DFT results

At the r2SCAN+rVV10 level, Hf4TaReTe4 in Cmmm shows a density of 11.39 g/cm³, a ΔE vs. competing phases of 170 meV per atom, a cohesive energy of 5.89 eV/atom and a DOS at the Fermi level of 0.53 per eV per atom.

According to PBEsol, tetragonal AuBCaPt₂ in P4mm, no. 99 has an electron-phonon resistivity at 300 K of 7.4 μΩ-cm.